Relaxed structures from a DFT study of Pd at the Σ27 (115)[1-10] symmetric tilt grain boundary in fcc Cu

They can include metastable forms and reference structures, such as a clean host or a free molecule. Learned potentials proposed many of the starting structures, and made any amorphous part.

A slab (Cu215Pd), relaxed in r2SCAN with the first 30 atoms held:
216
Lattice="7.5851 0 0 0 13.1378 0 0 0 37.52" pbc="T T F"
Cu 1.266 6.223 17.369
Cu 3.794 6.223 17.369
Cu 6.323 6.223 17.369
Cu 1.266 12.188 17.697
Cu 3.794 12.188 17.697
Cu 6.323 12.188 17.697
Cu 0.002 4.132 17.846
Cu 2.53 4.132 17.846
Cu 5.058 4.132 17.846
Cu 1.266 9.626 17.923
Cu 3.794 9.626 17.923
Cu 6.323 9.626 17.923
Cu 0.002 1.092 18.563
Cu 2.53 1.092 18.563
Cu 5.058 1.092 18.563
Cu 0.002 7.661 18.952
Cu 2.53 7.661 18.952
Cu 5.058 7.661 18.952
Cu 1.266 3.057 19.593
Cu 3.794 3.057 19.593
Cu 6.323 3.057 19.593
Cu 0.002 10.701 19.669
Cu 2.53 10.701 19.669
Cu 5.058 10.701 19.669
Cu 1.266 5.619 19.819
Cu 3.794 5.619 19.819
Cu 6.323 5.619 19.819
Cu 1.266 12.792 20.146
Cu 3.794 12.792 20.146
Cu 6.323 12.792 20.146
Cu 2.511 5.335 6.495
Cu 5.04 5.335 6.496
Cu 7.568 5.335 6.495
Cu 1.251 9.743 7.047
Cu 3.779 9.743 7.047
Cu 6.308 9.744 7.047
Cu 2.514 2.806 7.161
Cu 5.042 2.806 7.161
Cu 7.571 2.806 7.161
Cu 1.255 0.558 7.466
Cu 3.783 0.558 7.466
Cu 6.311 0.558 7.466
Cu 1.249 7.218 7.538
Cu 3.778 7.218 7.538
Cu 6.306 7.219 7.538
Cu 2.514 11.55 8.202
Cu 5.043 11.55 8.202
Cu 7.571 11.55 8.202
Cu 1.248 4.643 8.419
Cu 3.777 4.643 8.419
Cu 6.305 4.643 8.419
Cu 2.516 8.921 8.934
Cu 5.044 8.921 8.934
Cu 7.573 8.921 8.934
Cu 1.248 2.261 9.215
Cu 3.776 2.261 9.215
Cu 6.305 2.261 9.215
Cu 2.515 6.474 9.625
Cu 5.043 6.474 9.624
Cu 7.572 6.474 9.625
Cu 1.25 13.013 9.818
Cu 3.779 13.013 9.818
Cu 6.307 13.013 9.818
Cu 1.256 10.633 10.334
Cu 3.784 10.633 10.334
Cu 6.313 10.633 10.334
Cu 2.515 4 10.491
Cu 5.043 4 10.491
Cu 7.572 4 10.491
Cu 1.255 8.223 10.974
Cu 3.784 8.223 10.974
Cu 6.312 8.223 10.974
Cu 2.517 1.517 11.254
Cu 5.045 1.517 11.254
Cu 7.574 1.517 11.254
Cu 1.257 5.774 11.681
Cu 3.786 5.774 11.681
Cu 6.314 5.774 11.68
Cu 2.521 12.274 11.887
Cu 5.05 12.274 11.888
Cu 7.578 12.274 11.887
Cu 2.526 9.914 12.443
Cu 5.054 9.914 12.443
Cu 7.583 9.914 12.443
Cu 1.258 3.222 12.522
Cu 3.787 3.222 12.522
Cu 6.315 3.222 12.522
Cu 2.526 7.495 12.996
Cu 5.055 7.495 12.996
Cu 7.583 7.495 12.996
Cu 1.257 0.788 13.368
Cu 3.785 0.788 13.368
Cu 6.314 0.788 13.368
Cu -0.001 4.985 13.67
Cu 2.528 4.985 13.67
Cu 5.056 4.985 13.671
Cu 1.263 11.582 14.011
Cu 3.791 11.582 14.011
Cu 6.32 11.582 14.011
Cu 1.267 9.148 14.482
Cu 3.795 9.148 14.482
Cu 6.323 9.148 14.482
Cu 2.526 2.526 14.599
Cu 5.054 2.526 14.599
Cu 7.583 2.526 14.6
Cu 1.268 6.678 14.953
Cu 3.796 6.678 14.953
Cu 6.325 6.678 14.954
Cu 2.524 0.129 15.626
Cu 5.052 0.129 15.626
Cu 7.581 0.13 15.626
Cu 1.265 4.364 15.723
Cu 3.793 4.363 15.724
Cu 6.322 4.363 15.724
Cu 0.001 10.745 16.03
Cu 2.529 10.745 16.03
Cu 5.058 10.745 16.03
Cu 0.006 8.187 16.425
Cu 2.534 8.187 16.425
Cu 5.063 8.187 16.425
Cu 1.263 2.1 16.736
Cu 3.791 2.1 16.736
Cu 6.319 2.1 16.737
Cu 1.263 8.668 20.779
Cu 3.791 8.668 20.78
Cu 6.32 8.667 20.78
Cu 0.006 1.618 21.091
Cu 2.534 1.618 21.091
Cu 5.062 1.617 21.091
Cu 0.001 4.176 21.486
Cu 2.53 4.176 21.486
Cu 5.058 4.177 21.487
Cu 1.265 10.931 21.791
Cu 3.793 10.931 21.791
Cu 6.321 10.931 21.791
Cu 2.525 6.698 21.892
Cu 5.053 6.698 21.889
Cu 7.581 6.698 21.892
Cu 1.268 0.108 22.562
Cu 3.796 0.106 22.561
Cu 6.325 0.107 22.561
Cu 2.526 9.094 22.917
Cu 5.055 9.095 22.917
Cu 7.583 9.095 22.917
Cu 1.267 2.578 23.034
Cu 3.795 2.578 23.032
Cu 6.324 2.578 23.032
Cu 1.264 5.014 23.504
Cu 3.792 5.014 23.507
Cu 6.321 5.015 23.507
Cu 0 11.551 23.845
Cu 2.527 11.551 23.845
Cu 5.056 11.552 23.844
Cu 1.257 7.358 24.151
Cu 3.787 7.358 24.151
Cu 6.313 7.357 24.15
Cu 2.527 0.924 24.518
Cu 5.055 0.923 24.517
Cu 7.582 0.924 24.518
Cu 1.258 9.787 24.997
Cu 3.788 9.789 24.996
Cu 6.313 9.789 24.996
Cu 2.526 3.344 25.07
Cu 5.054 3.344 25.068
Cu 7.583 3.345 25.07
Cu 2.522 5.706 25.632
Cu 5.05 5.706 25.634
Cu 7.579 5.707 25.631
Cu 1.257 12.341 25.834
Cu 3.786 12.338 25.835
Cu 6.313 12.338 25.834
Cu 2.521 8.085 26.265
Cu 5.046 8.085 26.273
Cu 7.571 8.085 26.265
Cu 1.256 1.654 26.539
Cu 3.784 1.654 26.538
Cu 6.312 1.653 26.538
Cu 2.515 10.566 27.027
Cu 5.043 10.564 27.032
Cu 7.572 10.566 27.027
Cu 1.257 4.064 27.177
Cu 3.787 4.062 27.173
Cu 6.312 4.062 27.174
Cu 1.253 6.443 27.695
Cu 3.782 6.442 27.711
Cu 6.309 6.441 27.71
Cu 2.516 13.043 27.887
Cu 5.044 13.047 27.886
Cu 7.572 13.044 27.887
Cu 1.247 8.836 28.302
Cu 3.772 8.828 28.316
Cu 6.306 8.827 28.315
Cu 2.518 2.352 28.578
Cu 5.045 2.356 28.578
Cu 7.572 2.352 28.578
Cu 1.249 11.217 29.096
Cu 3.779 11.221 29.096
Cu 6.303 11.22 29.096
Cu 2.529 4.941 29.297
Cu 7.562 4.941 29.296
Cu 5.045 4.964 29.314
Cu 3.78 0.648 29.975
Cu 6.305 0.648 29.974
Cu 1.25 0.652 29.975
Pd 1.254 7.112 30.141
Cu 3.816 7.121 30.069
Cu 6.277 7.121 30.069
Cu 2.525 9.415 30.371
Cu 5.042 9.384 30.361
Cu 7.559 9.412 30.37
Cu 1.252 3.161 30.475
Cu 3.783 3.153 30.479
Cu 6.306 3.153 30.479
Cu 2.512 11.914 31.022
Cu 5.04 11.904 31.025
Cu 7.569 11.913 31.022

A slab (Cu215Pd), relaxed in r2SCAN with the first 30 atoms held:
216
Lattice="7.5851 0 0 0 13.1378 0 0 0 37.52" pbc="T T F"
Cu 1.266 6.223 17.369
Cu 3.794 6.223 17.369
Cu 6.323 6.223 17.369
Cu 1.266 12.188 17.697
Cu 3.794 12.188 17.697
Cu 6.323 12.188 17.697
Cu 0.002 4.132 17.846
Cu 2.53 4.132 17.846
Cu 5.058 4.132 17.846
Cu 1.266 9.626 17.923
Cu 3.794 9.626 17.923
Cu 6.323 9.626 17.923
Cu 0.002 1.092 18.563
Cu 2.53 1.092 18.563
Cu 5.058 1.092 18.563
Cu 0.002 7.661 18.952
Cu 2.53 7.661 18.952
Cu 5.058 7.661 18.952
Cu 1.266 3.057 19.593
Cu 3.794 3.057 19.593
Cu 6.323 3.057 19.593
Cu 0.002 10.701 19.669
Cu 2.53 10.701 19.669
Cu 5.058 10.701 19.669
Cu 1.266 5.619 19.819
Cu 3.794 5.619 19.819
Cu 6.323 5.619 19.819
Cu 1.266 12.792 20.146
Cu 3.794 12.792 20.146
Cu 6.323 12.792 20.146
Cu 2.512 5.336 6.495
Cu 5.04 5.336 6.495
Cu 7.569 5.336 6.495
Cu 1.252 9.744 7.047
Cu 3.78 9.744 7.047
Cu 6.308 9.744 7.047
Cu 2.514 2.807 7.161
Cu 5.043 2.807 7.161
Cu 7.571 2.807 7.161
Cu 1.255 0.559 7.466
Cu 3.784 0.559 7.466
Cu 6.312 0.559 7.466
Cu 1.25 7.219 7.538
Cu 3.778 7.219 7.538
Cu 6.306 7.219 7.538
Cu 2.515 11.551 8.202
Cu 5.043 11.551 8.202
Cu 7.571 11.551 8.202
Cu 1.249 4.643 8.419
Cu 3.777 4.643 8.419
Cu 6.305 4.643 8.419
Cu 2.516 8.922 8.934
Cu 5.045 8.922 8.934
Cu 7.573 8.922 8.934
Cu 1.248 2.261 9.215
Cu 3.777 2.261 9.215
Cu 6.305 2.261 9.215
Cu 2.515 6.474 9.625
Cu 5.044 6.474 9.625
Cu 7.572 6.474 9.625
Cu 1.25 13.013 9.818
Cu 3.779 13.013 9.818
Cu 6.307 13.013 9.818
Cu 1.256 10.633 10.334
Cu 3.784 10.633 10.334
Cu 6.313 10.633 10.334
Cu 2.515 4 10.491
Cu 5.044 4 10.491
Cu 7.572 4 10.491
Cu 1.256 8.224 10.974
Cu 3.784 8.224 10.974
Cu 6.312 8.224 10.974
Cu 2.517 1.517 11.254
Cu 5.045 1.517 11.254
Cu 7.574 1.517 11.254
Cu 1.257 5.775 11.681
Cu 3.786 5.775 11.681
Cu 6.314 5.775 11.681
Cu 2.521 12.274 11.888
Cu 5.049 12.274 11.888
Cu 7.578 12.274 11.888
Cu 2.526 9.914 12.443
Cu 5.054 9.914 12.443
Cu 7.583 9.914 12.443
Cu 1.259 3.222 12.522
Cu 3.787 3.222 12.522
Cu 6.315 3.222 12.522
Cu 2.527 7.495 12.996
Cu 5.055 7.495 12.996
Cu 7.584 7.495 12.996
Cu 1.257 0.788 13.368
Cu 3.785 0.788 13.368
Cu 6.314 0.788 13.368
Cu 0 4.985 13.67
Cu 2.528 4.985 13.67
Cu 5.056 4.985 13.67
Cu 1.263 11.583 14.012
Cu 3.791 11.583 14.011
Cu 6.319 11.583 14.011
Cu 1.267 9.148 14.482
Cu 3.795 9.148 14.482
Cu 6.323 9.148 14.482
Cu 2.526 2.526 14.6
Cu 5.054 2.526 14.599
Cu 7.583 2.526 14.6
Cu 1.268 6.678 14.954
Cu 3.797 6.678 14.953
Cu 6.325 6.678 14.953
Cu 2.524 0.13 15.626
Cu 5.052 0.13 15.626
Cu 7.581 0.13 15.626
Cu 1.264 4.364 15.724
Cu 3.793 4.363 15.724
Cu 6.321 4.364 15.724
Cu 0.001 10.745 16.029
Cu 2.529 10.745 16.03
Cu 5.058 10.745 16.03
Cu 0.006 8.187 16.425
Cu 2.534 8.187 16.425
Cu 5.063 8.187 16.425
Cu 1.263 2.1 16.737
Cu 3.791 2.1 16.736
Cu 6.319 2.1 16.737
Cu 1.263 8.67 20.779
Cu 3.791 8.669 20.779
Cu 6.32 8.669 20.779
Cu 0.006 1.618 21.09
Cu 2.534 1.618 21.09
Cu 5.062 1.617 21.09
Cu 0.001 4.176 21.485
Cu 2.53 4.176 21.485
Cu 5.058 4.176 21.485
Cu 1.264 10.933 21.792
Cu 3.793 10.933 21.793
Cu 6.321 10.933 21.793
Cu 2.524 6.699 21.888
Cu 5.053 6.698 21.889
Cu 7.581 6.699 21.889
Cu 1.268 0.109 22.561
Cu 3.796 0.109 22.562
Cu 6.325 0.108 22.562
Cu 2.526 9.097 22.917
Cu 5.054 9.096 22.916
Cu 7.583 9.097 22.917
Cu 1.267 2.578 23.033
Cu 3.795 2.578 23.033
Cu 6.323 2.578 23.033
Cu 1.263 5.014 23.502
Cu 3.791 5.013 23.502
Cu 6.32 5.014 23.502
Cu 0 11.554 23.846
Cu 2.527 11.555 23.847
Cu 5.056 11.556 23.85
Cu 1.257 7.358 24.146
Cu 3.785 7.358 24.145
Cu 6.314 7.358 24.145
Cu 2.526 0.925 24.519
Cu 5.055 0.923 24.52
Cu 7.583 0.925 24.519
Cu 1.258 9.791 24.995
Cu 3.787 9.791 24.994
Cu 6.314 9.791 24.994
Cu 2.526 3.343 25.071
Cu 5.054 3.342 25.068
Cu 7.582 3.343 25.071
Cu 2.521 5.704 25.624
Cu 5.049 5.703 25.622
Cu 7.577 5.705 25.624
Cu 1.257 12.344 25.841
Cu 3.782 12.341 25.84
Cu 6.317 12.341 25.841
Cu 2.517 8.085 26.26
Cu 5.045 8.084 26.258
Cu 7.573 8.085 26.26
Cu 1.256 1.654 26.542
Cu 3.784 1.652 26.541
Cu 6.313 1.652 26.542
Cu 2.514 10.567 27.029
Cu 5.043 10.565 27.028
Cu 7.573 10.566 27.029
Cu 1.256 4.065 27.176
Cu 3.788 4.062 27.176
Cu 6.31 4.063 27.176
Cu 1.25 6.444 27.692
Cu 3.78 6.441 27.694
Cu 6.304 6.441 27.693
Cu 2.517 13.041 27.899
Cu 5.045 13.033 27.889
Cu 7.572 13.04 27.899
Cu 1.248 8.826 28.301
Cu 3.777 8.824 28.301
Cu 6.305 8.825 28.301
Cu 5.046 2.343 28.586
Cu 2.525 2.374 28.574
Cu 7.566 2.373 28.573
Cu 1.25 11.201 29.112
Cu 3.777 11.204 29.101
Cu 6.308 11.203 29.101
Cu 2.521 4.986 29.306
Cu 5.043 4.966 29.311
Cu 7.566 4.986 29.307
Cu 3.812 0.615 29.987
Cu 6.274 0.616 29.987
Cu 1.252 7.114 30.049
Cu 3.784 7.117 30.047
Cu 6.305 7.117 30.047
Pd 1.25 0.658 30.094
Cu 2.516 9.348 30.36
Cu 7.57 9.349 30.36
Cu 5.043 9.364 30.363
Cu 1.252 3.231 30.475
Cu 3.778 3.161 30.474
Cu 6.31 3.161 30.475
Cu 5.041 11.853 31.043
Cu 2.54 11.811 31.068
Cu 7.542 11.812 31.068

A slab (Cu215Pd), relaxed in r2SCAN with the first 30 atoms held:
216
Lattice="7.5851 0 0 0 13.1378 0 0 0 37.52" pbc="T T F"
Cu 1.266 6.223 17.369
Cu 3.794 6.223 17.369
Cu 6.323 6.223 17.369
Cu 1.266 12.188 17.697
Cu 3.794 12.188 17.697
Cu 6.323 12.188 17.697
Cu 0.002 4.132 17.846
Cu 2.53 4.132 17.846
Cu 5.058 4.132 17.846
Cu 1.266 9.626 17.923
Cu 3.794 9.626 17.923
Cu 6.323 9.626 17.923
Cu 0.002 1.092 18.563
Cu 2.53 1.092 18.563
Cu 5.058 1.092 18.563
Cu 0.002 7.661 18.952
Cu 2.53 7.661 18.952
Cu 5.058 7.661 18.952
Cu 1.266 3.057 19.593
Cu 3.794 3.057 19.593
Cu 6.323 3.057 19.593
Cu 0.002 10.701 19.669
Cu 2.53 10.701 19.669
Cu 5.058 10.701 19.669
Cu 1.266 5.619 19.819
Cu 3.794 5.619 19.819
Cu 6.323 5.619 19.819
Cu 1.266 12.792 20.146
Cu 3.794 12.792 20.146
Cu 6.323 12.792 20.146
Cu 2.512 5.335 6.495
Cu 5.041 5.335 6.495
Cu 7.569 5.335 6.495
Cu 1.252 9.743 7.047
Cu 3.78 9.743 7.047
Cu 6.309 9.743 7.047
Cu 2.515 2.806 7.161
Cu 5.043 2.806 7.161
Cu 7.572 2.806 7.161
Cu 1.256 0.558 7.466
Cu 3.784 0.558 7.466
Cu 6.312 0.558 7.466
Cu 1.25 7.218 7.538
Cu 3.778 7.218 7.538
Cu 6.307 7.218 7.538
Cu 2.515 11.55 8.202
Cu 7.572 11.55 8.202
Cu 5.044 11.55 8.202
Cu 1.249 4.642 8.419
Cu 3.778 4.643 8.419
Cu 6.306 4.642 8.419
Cu 2.517 8.921 8.934
Cu 5.045 8.921 8.934
Cu 7.574 8.921 8.934
Cu 1.249 2.26 9.215
Cu 3.777 2.26 9.215
Cu 6.306 2.26 9.215
Cu 2.516 6.473 9.625
Cu 5.044 6.473 9.625
Cu 7.573 6.473 9.624
Cu 1.251 13.012 9.818
Cu 3.779 13.012 9.818
Cu 6.308 13.012 9.818
Cu 1.256 10.632 10.334
Cu 3.785 10.632 10.333
Cu 6.313 10.632 10.334
Cu 2.516 4 10.491
Cu 5.044 4 10.491
Cu 7.573 4 10.491
Cu 1.256 8.223 10.974
Cu 3.784 8.223 10.974
Cu 6.313 8.223 10.974
Cu 2.518 1.516 11.254
Cu 5.046 1.516 11.254
Cu 7.574 1.516 11.254
Cu 1.258 5.774 11.681
Cu 3.786 5.774 11.681
Cu 6.315 5.774 11.681
Cu 2.521 12.274 11.888
Cu 5.05 12.273 11.887
Cu 7.578 12.274 11.888
Cu 2.526 9.913 12.443
Cu 5.055 9.913 12.442
Cu 7.583 9.913 12.443
Cu 1.259 3.221 12.522
Cu 3.787 3.221 12.522
Cu 6.316 3.221 12.522
Cu 2.527 7.495 12.996
Cu 5.056 7.495 12.996
Cu 7.584 7.495 12.997
Cu 1.257 0.788 13.368
Cu 3.786 0.788 13.368
Cu 6.314 0.788 13.368
Cu 0 4.984 13.671
Cu 2.529 4.984 13.67
Cu 5.057 4.984 13.67
Cu 1.263 11.582 14.011
Cu 3.792 11.582 14.011
Cu 6.32 11.582 14.012
Cu 1.267 9.147 14.482
Cu 3.795 9.148 14.482
Cu 6.324 9.148 14.482
Cu 2.526 2.526 14.599
Cu 5.055 2.526 14.599
Cu 7.583 2.526 14.599
Cu 1.269 6.677 14.953
Cu 3.797 6.678 14.954
Cu 6.325 6.677 14.953
Cu 2.524 0.129 15.626
Cu 5.052 0.129 15.627
Cu 7.581 0.129 15.626
Cu 1.265 4.363 15.724
Cu 3.793 4.363 15.723
Cu 6.321 4.363 15.724
Cu 0.001 10.745 16.029
Cu 2.53 10.745 16.03
Cu 5.058 10.745 16.03
Cu 0.006 8.187 16.424
Cu 2.534 8.187 16.425
Cu 5.063 8.187 16.425
Cu 1.263 2.1 16.736
Cu 3.791 2.1 16.736
Cu 6.32 2.1 16.737
Cu 1.263 8.668 20.78
Cu 3.791 8.668 20.778
Cu 6.319 8.668 20.78
Cu 0.006 1.617 21.091
Cu 2.533 1.617 21.09
Cu 5.063 1.617 21.09
Cu 0.001 4.175 21.486
Cu 2.529 4.176 21.486
Cu 5.058 4.176 21.486
Cu 1.263 10.932 21.791
Cu 3.792 10.931 21.79
Cu 6.322 10.932 21.79
Cu 2.525 6.699 21.89
Cu 5.052 6.699 21.89
Cu 7.581 6.698 21.89
Cu 1.267 0.109 22.564
Cu 3.796 0.108 22.56
Cu 6.326 0.108 22.564
Cu 2.527 9.096 22.918
Cu 5.053 9.096 22.917
Cu 7.582 9.095 22.918
Cu 1.266 2.577 23.035
Cu 3.795 2.579 23.031
Cu 6.323 2.576 23.035
Cu 1.263 5.014 23.502
Cu 3.792 5.015 23.504
Cu 6.32 5.014 23.502
Cu 2.53 11.551 23.842
Cu 5.053 11.551 23.841
Cu 7.584 11.55 23.844
Cu 1.258 7.357 24.149
Cu 6.312 7.357 24.148
Cu 3.785 7.36 24.15
Cu 2.529 0.925 24.52
Cu 5.052 0.924 24.52
Cu 7.583 0.922 24.527
Cu 1.26 9.788 24.996
Cu 3.786 9.793 25.002
Cu 6.312 9.788 24.996
Cu 2.528 3.345 25.07
Cu 5.052 3.346 25.07
Cu 7.582 3.346 25.068
Cu 2.523 5.705 25.627
Cu 5.049 5.705 25.627
Cu 7.578 5.705 25.626
Cu 1.272 12.328 25.823
Cu 3.785 12.335 25.841
Cu 6.299 12.327 25.822
Cu 2.517 8.084 26.267
Cu 5.045 8.084 26.268
Cu 7.574 8.082 26.265
Cu 1.27 1.675 26.536
Cu 6.297 1.677 26.535
Cu 3.784 1.65 26.551
Cu 7.571 10.54 27.032
Cu 2.514 10.563 27.043
Cu 5.043 10.563 27.043
Cu 1.26 4.069 27.177
Cu 3.785 4.056 27.184
Cu 6.31 4.069 27.177
Cu 1.252 6.438 27.7
Cu 3.78 6.436 27.699
Cu 6.308 6.439 27.7
Cu 2.544 13.032 27.922
Cu 5.01 13.031 27.922
Pd 7.569 13.042 27.942
Cu 1.248 8.808 28.315
Cu 3.776 8.818 28.313
Cu 6.303 8.808 28.315
Cu 2.512 2.353 28.596
Cu 5.048 2.352 28.596
Cu 7.572 2.41 28.606
Cu 1.266 11.15 29.142
Cu 3.776 11.188 29.13
Cu 6.285 11.151 29.143
Cu 2.517 4.971 29.312
Cu 5.042 4.97 29.313
Cu 7.572 4.977 29.315
Cu 3.776 0.658 30.017
Cu 1.27 0.698 30.064
Cu 6.281 0.697 30.064
Cu 1.253 7.103 30.062
Cu 3.781 7.104 30.059
Cu 6.309 7.105 30.061
Cu 2.517 9.342 30.378
Cu 5.037 9.341 30.379
Cu 7.57 9.344 30.381
Cu 1.257 3.196 30.502
Cu 3.78 3.168 30.487
Cu 6.302 3.195 30.501
Cu 2.509 11.91 31.044
Cu 5.04 11.91 31.045
Cu 7.567 11.921 31.024

A slab (Cu215Pd), relaxed in r2SCAN with the first 30 atoms held:
216
Lattice="7.5851 0 0 0 13.1378 0 0 0 37.52" pbc="T T F"
Cu 1.266 6.223 17.369
Cu 3.794 6.223 17.369
Cu 6.323 6.223 17.369
Cu 1.266 12.188 17.697
Cu 3.794 12.188 17.697
Cu 6.323 12.188 17.697
Cu 0.002 4.132 17.846
Cu 2.53 4.132 17.846
Cu 5.058 4.132 17.846
Cu 1.266 9.626 17.923
Cu 3.794 9.626 17.923
Cu 6.323 9.626 17.923
Cu 0.002 1.092 18.563
Cu 2.53 1.092 18.563
Cu 5.058 1.092 18.563
Cu 0.002 7.661 18.952
Cu 2.53 7.661 18.952
Cu 5.058 7.661 18.952
Cu 1.266 3.057 19.593
Cu 3.794 3.057 19.593
Cu 6.323 3.057 19.593
Cu 0.002 10.701 19.669
Cu 2.53 10.701 19.669
Cu 5.058 10.701 19.669
Cu 1.266 5.619 19.819
Cu 3.794 5.619 19.819
Cu 6.323 5.619 19.819
Cu 1.266 12.792 20.146
Cu 3.794 12.792 20.146
Cu 6.323 12.792 20.146
Cu 2.511 5.336 6.496
Cu 5.04 5.335 6.496
Cu 7.568 5.336 6.496
Cu 1.251 9.744 7.047
Cu 3.779 9.744 7.047
Cu 6.308 9.744 7.047
Cu 2.514 2.806 7.162
Cu 5.043 2.807 7.162
Cu 7.571 2.807 7.162
Cu 1.255 0.558 7.466
Cu 3.783 0.558 7.467
Cu 6.312 0.558 7.466
Cu 1.249 7.219 7.538
Cu 3.778 7.219 7.538
Cu 6.306 7.219 7.538
Cu 2.514 11.551 8.202
Cu 5.043 11.551 8.202
Cu 7.571 11.551 8.202
Cu 1.248 4.643 8.419
Cu 3.777 4.643 8.419
Cu 6.305 4.643 8.419
Cu 2.516 8.922 8.935
Cu 5.044 8.922 8.935
Cu 7.573 8.922 8.935
Cu 1.248 2.261 9.216
Cu 3.776 2.261 9.216
Cu 6.305 2.261 9.216
Cu 2.515 6.474 9.625
Cu 5.043 6.474 9.625
Cu 7.572 6.474 9.625
Cu 1.25 13.013 9.818
Cu 3.779 13.013 9.818
Cu 6.307 13.013 9.818
Cu 1.256 10.633 10.334
Cu 3.784 10.633 10.334
Cu 6.313 10.633 10.334
Cu 2.515 4 10.491
Cu 5.043 4 10.491
Cu 7.572 4 10.492
Cu 1.255 8.224 10.974
Cu 3.784 8.224 10.974
Cu 6.312 8.224 10.974
Cu 2.517 1.517 11.254
Cu 5.045 1.517 11.255
Cu 7.574 1.517 11.254
Cu 1.257 5.774 11.681
Cu 3.786 5.774 11.681
Cu 6.314 5.774 11.681
Cu 2.521 12.274 11.888
Cu 5.05 12.274 11.888
Cu 7.578 12.274 11.888
Cu 2.526 9.914 12.443
Cu 5.054 9.914 12.443
Cu 7.583 9.914 12.443
Cu 1.259 3.222 12.522
Cu 3.787 3.222 12.522
Cu 6.315 3.222 12.522
Cu 2.526 7.495 12.996
Cu 5.055 7.495 12.996
Cu 7.583 7.495 12.996
Cu 1.257 0.788 13.369
Cu 3.785 0.788 13.369
Cu 6.314 0.788 13.369
Cu -0.001 4.985 13.67
Cu 2.528 4.985 13.671
Cu 5.056 4.985 13.671
Cu 1.263 11.582 14.012
Cu 3.791 11.582 14.012
Cu 6.32 11.582 14.012
Cu 1.267 9.148 14.482
Cu 3.795 9.148 14.482
Cu 6.323 9.148 14.482
Cu 2.526 2.526 14.6
Cu 5.054 2.526 14.6
Cu 7.583 2.526 14.599
Cu 1.268 6.678 14.953
Cu 3.797 6.678 14.953
Cu 6.325 6.678 14.954
Cu 2.524 0.13 15.626
Cu 5.052 0.13 15.626
Cu 7.581 0.129 15.626
Cu 1.264 4.364 15.724
Cu 3.793 4.363 15.724
Cu 6.321 4.364 15.724
Cu 0.001 10.745 16.03
Cu 2.529 10.745 16.03
Cu 5.058 10.745 16.03
Cu 0.006 8.187 16.425
Cu 2.534 8.187 16.425
Cu 5.063 8.187 16.425
Cu 1.263 2.1 16.736
Cu 3.791 2.1 16.737
Cu 6.32 2.1 16.737
Cu 1.263 8.669 20.779
Cu 3.791 8.668 20.78
Cu 6.32 8.669 20.779
Cu 0.006 1.617 21.09
Cu 2.534 1.618 21.091
Cu 5.062 1.618 21.09
Cu 0.001 4.177 21.486
Cu 2.53 4.176 21.487
Cu 5.058 4.176 21.486
Cu 1.265 10.932 21.791
Cu 3.793 10.932 21.792
Cu 6.321 10.932 21.791
Cu 2.525 6.699 21.89
Cu 5.053 6.698 21.89
Cu 7.581 6.698 21.889
Cu 1.268 0.108 22.561
Cu 3.797 0.108 22.562
Cu 6.326 0.108 22.561
Cu 2.526 9.095 22.917
Cu 5.055 9.095 22.917
Cu 7.583 9.096 22.916
Cu 1.267 2.578 23.033
Cu 3.795 2.578 23.035
Cu 6.324 2.579 23.033
Cu 1.263 5.014 23.504
Cu 3.792 5.015 23.503
Cu 6.321 5.014 23.505
Cu 0 11.554 23.845
Cu 2.528 11.553 23.846
Cu 5.057 11.554 23.846
Cu 1.257 7.358 24.147
Cu 6.315 7.358 24.147
Cu 3.786 7.359 24.151
Cu 2.526 0.924 24.519
Cu 5.056 0.923 24.519
Cu 7.583 0.925 24.52
Cu 1.258 9.79 24.994
Cu 3.787 9.789 24.993
Cu 6.316 9.79 24.994
Cu 2.525 3.344 25.07
Cu 5.055 3.344 25.069
Cu 7.582 3.345 25.071
Cu 2.522 5.705 25.626
Cu 5.051 5.705 25.626
Cu 7.579 5.707 25.63
Cu 1.257 12.341 25.838
Cu 3.786 12.34 25.835
Cu 6.315 12.341 25.838
Cu 2.513 8.086 26.266
Cu 5.051 8.086 26.266
Cu 7.574 8.088 26.266
Cu 1.256 1.655 26.541
Cu 3.784 1.651 26.539
Cu 6.312 1.656 26.541
Cu 2.515 10.566 27.024
Cu 5.046 10.566 27.025
Cu 7.573 10.564 27.026
Cu 1.256 4.064 27.177
Cu 3.784 4.06 27.172
Cu 6.312 4.065 27.178
Cu 1.253 6.443 27.701
Cu 3.781 6.437 27.693
Cu 6.31 6.443 27.701
Cu 2.516 13.042 27.89
Cu 5.044 13.043 27.891
Cu 7.573 13.048 27.892
Cu 1.25 8.827 28.314
Cu 3.777 8.825 28.295
Cu 6.306 8.826 28.314
Cu 2.518 2.354 28.579
Cu 5.043 2.355 28.579
Cu 7.573 2.358 28.58
Cu 1.252 11.225 29.092
Cu 3.778 11.209 29.096
Cu 6.305 11.225 29.092
Cu 2.518 4.969 29.307
Cu 5.043 4.969 29.306
Cu 7.573 4.97 29.308
Cu 3.778 0.642 29.978
Cu 1.255 0.66 29.978
Cu 6.302 0.661 29.978
Cu 3.78 7.111 30.043
Cu 1.263 7.09 30.061
Cu 6.296 7.09 30.062
Cu 2.553 9.361 30.364
Cu 5.008 9.363 30.363
Cu 1.253 3.172 30.473
Cu 3.781 3.165 30.472
Cu 6.308 3.173 30.472
Pd 7.573 9.372 30.5
Cu 2.51 11.898 31.022
Cu 5.043 11.898 31.022
Cu 7.57 11.956 31.029
